Computed values

We ran r²SCAN on the (001) surface of Mg(ClO4)2 [P21/c] (ending in half a plane of O over half a plane of O, half a plane of Cl, half a plane of O, half a plane of O and Mg) and found that its surface energy γ is 0.17 J/m^2.
When the C1 Cr2(023) surface [Pbcn, No. 60] (C1 Cr2-terminated, with C1 Cr2 beneath) is calculated with r²SCAN, the surface energy γ is 2.87 J/m^2.
We ran r²SCAN on the (101) surface of Mn8N [I4/mmm] (ending in half a plane of N over 3 Mn) and found that its surface energy γ is 1.38 J/m^2.
We ran r²SCAN on the MoPt2-type VPt₂(011) surface (Pt-terminated, with V beneath) and found that its surface energy γ is 2.52 J/m^2.
When the 2-MnP₄(100) surface [P1̄, No. 2] (P-terminated, with P and P beneath) is calculated with r²SCAN, the surface energy γ is 1.45 J/m^2.
We ran r²SCAN on the orthorhombic CuS(100) surface (CuS-terminated, with CuS beneath) and found that its surface energy γ is 0.47 J/m^2.
We ran r²SCAN on the rock-salt TaC(100) surface [Fm3̄m, No. 225] (TaC-terminated, with TaC beneath) and found that its surface energy γ is 1.68 J/m^2. Experiment gives TaC (phase not stated) a mean surface energy of 1.29 J/m² (1373 K).
We ran r²SCAN on the Co1 Rh2 Sn1(112) surface [I4/mmm, No. 139] (Co1 Rh2 Sn1-terminated, with Co1 Rh2 Sn1 beneath) and found that its surface energy γ is 1.53 J/m^2.